Computed values

CsH (Pm-3m) by r2SCAN+rVV10 -> bulk modulus B0 16 GPa; vs experimental value: bulk modulus 14.2 GPa (8-coordinate, high-pressure phase)
GdCuO3 (R-3c) by r²SCAN -> bulk modulus B0 187 GPa
Sn3Te4 (R-3m) by r2SCAN+rVV10 -> bulk modulus B0 33 GPa
Li2ZnGeS4 (Pc) by r²SCAN -> bulk modulus B0 45 GPa
Mg4PoSe3 (C2/m) by r²SCAN -> bulk modulus B0 57 GPa
Ni2Cu5Sn4Sb4 (P-3m1) by r²SCAN -> bulk modulus B0 81 GPa
Co2CuIn7 (I4/mmm) by r2SCAN+rVV10 -> bulk modulus B0 79 GPa
LiInSeS (Pna21) by r2SCAN+rVV10 -> bulk modulus B0 38 GPa
CoPdPt2 (R-3m) by r²SCAN -> bulk modulus B0 228 GPa
B14O (R3m) by r²SCAN -> bulk modulus B0 179 GPa
Ti2TcFe (P4/mmm) by r²SCAN -> bulk modulus B0 155 GPa
MgZnSnO4 (I-42d) by r²SCAN -> bulk modulus B0 156 GPa
FrLaF4 (Pnma) by r²SCAN -> bulk modulus B0 56 GPa
MgV2N3 (Cm) by r²SCAN -> bulk modulus B0 233 GPa
LiIn9SnSe4S12 (Pmm2) by r2SCAN+rVV10 -> bulk modulus B0 56 GPa
MgNi2P2 (I4/mmm) by r²SCAN -> bulk modulus B0 145 GPa